DFT results

With DFT (LDA), we obtain for a neutral Zn vacancy (V_Zn) in YSc₂Zn (P4/mmm) (cell size N_atoms = 32) an electronic density of states near the Fermi level (within about 0.4 eV) of 1.414 states/eV per atom.
With DFT (LDA), we obtain for InTaO₃(010) (C2/m) (thickness t = 8.3 Å) an E_vac − E_CBM of 3.15 eV.
Calculations on Rb replacing Cs (Rb_Cs) in Cs₂MoF₆ (P3̄m1) (1-in-6 replacement) with r2SCAN+D3(BJ) yield a net μ_spin per cell of 6 μB and a maximum site-projected spin moment of 1.253 μB.
With HSEsol+SOC, we obtain for a film, in (112̄0) orientation, of Sc₂SiS (roughly 7 Å in thickness, a {110} face of the cubic parent, outermost scandium substituted with yttrium) a calculated E_gap of 0.00 eV.
Calculations on Hf₄AuGaN₂(112̄0) (P6̄m2) (thickness t = 6.4 Å) with DFT (r2SCAN) yield a surface energy γ of 1.97 J m⁻².
With DFT (r2SCAN), we obtain for Cl replacing Se (Cl_Se) (next to 5 Ag and 1 Te) in Ag₄TeSe₅ (I4/m) (1-in-15 replacement) an energy of substitution of -1.02 eV.
Calculations on a neutral Mg vacancy (site 2 of 2) in Mg2ScSbO6 (R3) (40-atom cell, from the pure elements) with optB88-vdW (remark: doubtful: it includes the strain energy of another functional's geometry) yield a formation enthalpy of 9.36 eV.
With DFT (r2SCAN), we obtain for NbPt₂(110) (I4/mmm) (thickness t = 7.2 Å) a calculated E_gap of 0.00 eV.
Calculations on a film, in (0001) orientation, of NbNi₃ (about 13 Å thick, with titanium in place of the outermost niobium) with HISS yield a work function φ of 4.70 eV.
Calculations on AgCu₃Ni₂Sn₂ (C2/m) with DFT (PBEsol) yield a mean atomic volume of 14.0 Å^3/atom.
With PET-OMAD-S (machine-learned potential), we obtain for Zr₂TiAu(110) (P4/mmm) (thickness t = 6.6 Å) a surface energy γ of 1.51 J m⁻².
With DFT (PBEsol), we obtain for a neutral As vacancy (V_As) (site 2 of 2) in Sr₈AuAs₅ (I4̄) (cell size N_atoms = 28) a net μ_spin per cell of 1 μB and a maximum site-projected spin moment of 0.082 μB.
Calculations on a neutral Si antisite on the Ni site (Si_Ni) (next to 1 Si and 7 V) in V₃CoNi₂Si₃ (P3m1) (cell size N_atoms = 36) with DFT (r2SCAN) yield an electronic density of states near the Fermi level (within about 0.4 eV) of 0.663 states/eV per atom.
Calculations on Sr₂Ag₃ZnAl₄ (C222) with DFT (r2SCAN) yield a cell parameter a of 6.290 angstrom, a b lattice parameter of 6.309 angstrom and a lattice constant c of 10.94 angstrom.
With SCAN+rVV10, we obtain for Mg₄ZnCd₃Te₈ (C2) (remark: doubtful: it includes the strain energy of another functional's geometry) an energy of mixing ΔE_mix (reference states: MgZnTe₂ and MgCdTe₂, both in space group I4̄2d) of 3.032 meV atom⁻¹.
With DFT (r2SCAN), we obtain for Co₂NiIr₂Al₅ (Cm) a theoretical density of 9.254 g cm⁻³, a nearest-neighbor distance averaged over all atoms of 2.502 angstrom, a cell parameter a of 12.41 angstrom, a b lattice parameter of 4.128 angstrom, a lattice constant c of 5.071 angstrom and a lattice angle β of the conventional cell of 106.1 degrees.
With r2SCAN+SOC, we obtain for Zr3Nb2CN4 (Cm) an electronic density of states near the Fermi level (within about 0.4 eV) of 0.343 states/eV per atom.
With hybrid DFT (HSE06), we obtain for ZrPdAg (P63/mmc) a calculated E_gap of 0.00 eV.
Calculations on a neutral Sr self-interstitial (Srᵢ) in Ba₄Sr₅Ir (I4/mmm) (30 atoms per supercell, pure elements as reference) with hybrid DFT (HSE06) (remark: doubtful: it includes the strain energy of another functional's geometry) yield a formation enthalpy of 1.76 eV.
With DFT (LDA), we obtain for a 2D slab of PdV₂Te₆ (C2/m) (thickness 1 layer) a net magnetic moment μ of 0.23 Bohr magnetons per atom.
Calculations on Pd replacing Ag (Pd_Ag) (site 2 of 2) in Ag₂CuPTe₄ (I4̄) (1-in-8 replacement) with DFT (PBEsol) yield a calculated electronic gap between occupied and empty levels of 0.000 eV.
Calculations on Sc₆AsS₅(010) (C2/m) (thickness t = 16.5 Å) with SevenNet-0 (machine-learned potential) yield a surface energy γ of 0.87 J m⁻².
With PET-OMat-S (machine-learned potential), we obtain for a neutral Zr antisite on the Ti site (Zr_Ti) in HfZr₂TiN₄ (I4̄m2) (32 atoms per supercell, pure elements as reference) a formation enthalpy of -0.24 eV.
Calculations on Zn replacing Ge (Zn_Ge) in Nb₂BGe (P6₃/mmc) (1-in-8 replacement) with MACE-MPA-0 (machine-learned potential) yield an energy of substitution of 0.94 eV.